DFT results

HSE06 run on HfTi2C2 (R-3m), (11-20) surface, 4.7 Å film finished: average DOS within approximately ±0.2 eV of the Fermi level = 0.536 states/eV per atom
SG4 run on CuBaTeO₆ (P312) finished: average DOS within approximately ±0.2 eV of the Fermi level = 0.557 states/eV per atom
PBEsol run on tantalum tungsten silicide TaWSi, (010)-oriented film, about 9 Å thick ({100} on the underlying tetragonal axes), with Mo for the outermost Ta finished: average DOS within approximately ±0.2 eV of the Fermi level = 0.822 states/eV per atom
LDA run on half-Heusler PbAuHo finished: average DOS within approximately ±0.2 eV of the Fermi level = 6.122 states/eV per atom, average Fermi velocity = 0.278 10⁵ m/s, spin polarization near the Fermi level = -97.57 %, maximum local spin moment = 3.791 μ_B
r²SCAN+D3(BJ)-ATM run on rhombohedral V₂O₃ (11-20), 4.8 Å film finished: average DOS within approximately ±0.2 eV of the Fermi level = 0.256 states/eV per atom, spin polarization near the Fermi level = 100 %, maximum local spin moment = 1.910 μ_B
PBEsol run on praseodymium titanium germanide PrTiGe (P4/nmm), (100) surface, 8.0 Å film (remark: doubtful) finished: average DOS within approximately ±0.2 eV of the Fermi level = 2.588 states/eV per atom
HSE12 run on C54 TiGe₂ (110) (Fddd), 8.6 Å film finished: average DOS within approximately ±0.2 eV of the Fermi level = 0.306 states/eV per atom
HSE12s run on Ba-Pd-Sn compound Ba₂PdSn₆ (P-3m1), (10-10) surface, 17.8 Å film finished: average DOS within approximately ±0.2 eV of the Fermi level = 0.292 states/eV per atom
PBEsol run on Y-Ag-Zn compound Y₃AgZn₂ (P4/mmm), (110) surface, 10.0 Å film finished: average DOS within approximately ±0.2 eV of the Fermi level = 1.009 states/eV per atom
r²SCAN+SOC run on vanadium gold aluminum carbide V₄AuAlC₂ (P-6m2) finished: average DOS within approximately ±0.2 eV of the Fermi level = 0.489 states/eV per atom
HSE06 run on Sr-Zn-Al compound Sr₆Zn₅Al (Cmmm), (010) surface, 16.2 Å film finished: average DOS within approximately ±0.2 eV of the Fermi level = 0.679 states/eV per atom
r2SCAN run on Fe-Pt compound Fe₄Pt (I4/m), (110) surface, 13.8 Å film finished: average DOS within approximately ±0.2 eV of the Fermi level = 0.640 states/eV per atom, spin polarization near the Fermi level = -58.35 %, maximum local spin moment = 3.256 μ_B
PBEsol run on neodymium nickel germanide NdNi₂Ge₂ (I4/mmm), (100) surface, 8.1 Å film finished: average DOS within approximately ±0.2 eV of the Fermi level = 1.817 states/eV per atom, spin polarization near the Fermi level = 69.50 %, maximum local spin moment = 3.406 μ_B
BEEF-vdW run on Ti6Bi2N, (0001) film, about 14 Å thick (on the ordered crystal's own axes), with Sb for the outermost Bi (remark: doubtful: the cells may be in different spin or electronic states, so their differences needn't come from the stated change) finished: average DOS within approximately ±0.2 eV of the Fermi level = 1.212 states/eV per atom
LDA run on Co-Cu-Sn compound CoCuSn₂ (P-3m1), (10-10) surface, 13.8 Å film finished: average DOS within approximately ±0.2 eV of the Fermi level = 0.705 states/eV per atom
PBEsol run on Rh-Co-Ni compound Rh₄CoNi₅ (C2/m), (100) surface, 6.4 Å film finished: average DOS within approximately ±0.2 eV of the Fermi level = 1.589 states/eV per atom, spin polarization near the Fermi level = -36.69 %, maximum local spin moment = 1.902 μ_B
PBEsol run on manganese chromium tungsten oxide MnCr₂WO₈ (Cmmm), (010) surface, 9.6 Å film (remark: not the ground state) finished: average DOS within approximately ±0.2 eV of the Fermi level = 0.301 states/eV per atom, spin polarization near the Fermi level = 72.64 %, maximum local spin moment = 2.843 μ_B
WC run on Rb (001) (I4/mmm), 5.3 Å film (remark: doubtful) finished: average DOS within approximately ±0.2 eV of the Fermi level = 0.821 states/eV per atom
HSE06 run on CaLa2Cu2O6 (I4/mmm), (101) surface, 3.7 Å film finished: average DOS within approximately ±0.2 eV of the Fermi level = 0.214 states/eV per atom
HISS run on ZrIn2Al (I4/mmm), (100) surface, 8.2 Å film (remark: doubtful) finished: average DOS within approximately ±0.2 eV of the Fermi level = 0.572 states/eV per atom
PBEsol run on Ba-Pd-Sn compound BaPd₂Sn₂ (P4/nmm), (100) surface, 7.1 Å film finished: average DOS within approximately ±0.2 eV of the Fermi level = 0.762 states/eV per atom
r²SCAN+SOC run on La₄BBrCl₄ (010) (C2/m), 8.2 Å film finished: average DOS within approximately ±0.2 eV of the Fermi level = 0.624 states/eV per atom
r²SCAN+rVV10 run on Sr-Ca-Pt-Au compound SrCaPtAu (F-43m), (110) surface, 10.2 Å film (remark: doubtful) finished: average DOS within approximately ±0.2 eV of the Fermi level = 0.461 states/eV per atom
HISS run on Al₂Ta₄CN (P-3m1) finished: average DOS within approximately ±0.2 eV of the Fermi level = 0.215 states/eV per atom